formula; symmetry; theory; remark; result
Ag2SiS3(11-1) surface; C2/m; r²SCAN+rVV10; -; "semilocal ionisation potential IP = E_vac − EV 6.04 eV; χ (semilocal DFT) 4.30 eV"
IrOs2O6; P42/mnm; r2SCAN; the magnetic order is undecided; magnetization M 0.00 μB/atom